Rb2BeO2 in P2_1/c was studied in DFT-r2SCAN, where its V/N equals 18.1 Å³/atom.

Within r2SCAN+rVV10, KSc2AsS2 in P6_3/mmc is found to have a V/N of 22.0 Å³/atom.

Within DFT-r2SCAN, ordered Hf0.25Ti0.75 in P6_3/mmc is found to have a V/N of 18.6 Å³/atom.

Within DFT-r2SCAN, ScHfCo2Si2 in Pmn2_1 is found to have a V/N of 14.5 Å³/atom.

BaSc4Os2Sn in Cmcm was studied in r2SCAN+rVV10, where its V/N equals 23.6 Å³/atom.

NaSiSe2 in C2/m was studied in DFT-r2SCAN, where its V/N equals 28.0 Å³/atom.

Within r2SCAN+rVV10, Ti2In2O in P-3m1 is found to have a V/N of 16.3 Å³/atom.

ZnGeO3 (zinc metagermanate) in Pbam was studied in r2SCAN+rVV10, where its V/N equals 10.9 Å³/atom.

Within DFT-r2SCAN, NdTbGaAlO6 in P-1 is found to have a V/N of 10.9 Å³/atom.

Within DFT-r2SCAN, Li47TcO23N in Pm is found to have a V/N of 8.0 Å³/atom.

VCoRuGa in F-43m was studied in DFT-r2SCAN, where its V/N equals 12.7 Å³/atom.

Within r2SCAN+rVV10, CrB-type YSi in Cmcm is found to have a V/N of 21.6 Å³/atom.